Compound	Case	Functional	Remark	Result
bare TiN(100)	reaction [C5H7O2]* + Ru(C6H6)(chd) → [C5H7O2]Ru(C6H6)* + chd (Ru(C6H6)(chd) = (benzene)(1,3-cyclohexadiene)ruthenium) at a full inhibitor layer of acetylacetone (enol) (bound by Hacac → C5H7O2* + ½ H2; 3.4 per nm²), 1.78 nm² cell	optB88-vdW//r²SCAN+rVV10	not checked against measurements; from a constrained structure, not a true saddle	apparent activation energy relative to the separated reactants 4.64 eV
amorphous SiO2 (OH/Si = 1/6, modeled as Si36O75H6)	reaction Si-O + NH3 → Si-NH2 + H-O of one molecule with one Si-O bond, at one 1.61 Å bond picked as typical, with the attacked Si bonded to 4 O, and the leaving O to 2 Si at an angle of 134° to the bond	r²SCAN+rVV10	barely checked against measurements; the glass is a bond-switching model; probably about 0.2 eV too low, to judge by coupled cluster on molecules	saddle-point energy (isolated molecule + pristine glass taken as zero) 1.81 eV; energy barrier relative to the most stable pre-reaction complex at the bond 2.23 eV
amorphous Al2O3 film surface with an areal OH density of 7.2/nm²	reaction W(CO)6 → W(CO)5* + CO at a full inhibitor layer of aniline (bound by aniline + OH* → C6H6N* + H2O; 4.5 per nm²), 1.11 nm² cell	HSE06-D3(BJ)//r²SCAN+rVV10	not checked against measurements; from a constrained structure, not a true saddle; one patch of a glass that a learned potential made; the slab has a lower form	apparent activation energy relative to the separated reactants 7.21 eV; energy barrier with respect to the adsorbed state 7.64 eV; change in transition-state energy due to the inhibitor (inhibited − uninhibited, most favorable site on each) 6.74 eV
bare W(110) surface	reaction Mo(CO)6 → Mo(CO)5* + CO* at a full inhibitor layer of benzaldehyde (bound by benzaldehyde → C7H5O* + ½ H2; 2.0 per nm²), less one molecule per cell,, 1.48 nm² cell	r²SCAN+rVV10	not checked against measurements; from a constrained structure, not a true saddle	apparent activation energy relative to the separated reactants -5.39 eV; energy barrier with respect to the adsorbed state 0.01 eV; change in transition-state energy due to the inhibitor (inhibited − uninhibited, most favorable site on each) 0.21 eV